First-principles data

Na2Cu2SSe (Amm2) by r²SCAN -> frequency of the lowest Γ-point optical mode (negative values denote imaginary frequencies) 19.43 cm-1, average high-frequency dielectric constant 5.611, long-wavelength index of refraction (isotropic average) 2.369
InGaAsBi (P-4m2, tetragonal), at the lattice parameters of InGaAsSb by HSE06 -> theoretical band gap 0.0 eV
Ba2SrCl6 (P-62m, hexagonal), applied [1-100]–[0001] shear of +3% by EV93 -> theoretical direct gap Eg,dir 5.037 eV
Sr4PbO5 (I4, tetragonal) by SevenNet-l3i5 (machine-learned potential) (remark: without LO-TO splitting) -> maximum zone-center phonon frequency (no LO-TO splitting) 362 cm-1
Ag2ScInS4 (I-4, tetragonal) by AM05+SOC -> theoretical band gap 1.5 eV
InMoO4F (C2/m, monoclinic), +3% uniaxial deformation along [001], cell otherwise fixed by DD-r2SCANH -> theoretical band gap 7.4 eV
SiCO4 (P1, triclinic) by PBEsol -> ΔEf -1.9 eV/atom
MgY2Cu (P4mm, tetragonal) by PBEsol -> density of states within about 0.2 eV of the Fermi energy 1.276 states/eV per atom, Fermi velocity averaged over the Fermi surface 2.982 10⁵ m/s, G_Hill 22.85 GPa, aggregate Young's modulus Y (VRH) 59.29 GPa, C11 74.96 GPa, C12 27.51 GPa
InAl2NP2 (Imm2) by PBEsol on HSE06 bands + SOC -> orientation-averaged electron mobility at 300 K 964.8 cm²/Vs, mean μe in the strained plane at 300 K 855.0 cm²/Vs, electron mobility μ⊥ (perpendicular to the strained plane, T = 300 K) 1185 cm²/Vs, one-third of the trace of the hole mobility tensor at 300 K 82.81 cm²/Vs, average hole drift mobility in the plane of strain at 300 K 97.73 cm²/Vs, μh (300 K, perpendicular to the strained plane) 52.96 cm²/Vs
ScTi5 (P-62m) by PET-OMAD-S (machine-learned potential) (remark: without LO-TO splitting) -> maximum zone-center phonon frequency (no LO-TO splitting) 262 cm-1
Sr3Bi2O4Te2 (R-3m, rhombohedral) by rVV10 -> C13 26.44 GPa, C33 63.47 GPa, C44 13.68 GPa, ν_VRH 0.316, longitudinal sound velocity vl (polycrystalline) 3.412 km/s, transverse elastic wave velocity in the polycrystal 1.771 km/s
ScPtCuIn (F-43m, cubic), at the lattice parameters of ScPtPdIn by r²SCAN -> frequency of the lowest Γ-point optical mode (negative values denote imaginary frequencies) 68.68 cm-1, electron-phonon mass enhancement parameter λ 0.734, electron mean free path λ (300 K) 3.775 nm